When chromium on the silicon site in CoNiSi [Pnma] (1/8 substitution) is calculated with DFT (PBEsol), the substitution energy is 2.21 eV.

When silver on the rhodium site in Rh₂ScSi₂ [I4/mmm] (1/10 substitution) is calculated with DFT (PBEsol), the substitution energy is 2.35 eV.

We ran DFT-LDA on cadmium on the silver site (next to 8 Ca) in Ag₅Ca₆Ir [C2/m] (1/15 substitution) (remark: doubtful: it includes the strain energy of another functional's geometry) and found that its substitution energy is 0.03 eV.

We ran r2SCAN-L on fluorine on the chlorine site in BClH₄Na₂O₄ [P4/nmm] (1/4 substitution) (remark: doubtful: it includes the strain energy of another functional's geometry) and found that its substitution energy is -1.22 eV.

When molybdenum on the zirconium site (3-fold site) in C₂SnZr₃ MAX phase (1/18 substitution) is calculated with optB88-vdW (remark: doubtful: it includes the strain energy of another functional's geometry), the substitution energy is 2.12 eV.

We ran PET-MAD-S 1.6 (machine-learned potential) on Pb substituting for Ta (site 2 of 2) in Ta5Nb3C8 [P4/mmm] (1 in 10) and found that its substitution energy is 6.96 eV.

We ran r2SCAN meta-GGA on germanium on the aluminum site (next to 6 Ni and 2 Ru) in Al₃Ni₂Ru [P3̄m1] (1/18 substitution) and found that its substitution energy is 1.27 eV.

We ran DFT (PBEsol) on aluminum on the silicon site (site 2 of 2) in Si₄Ti₅ [P4₁2₁2] (1/16 substitution) and found that its substitution energy is 1.43 eV.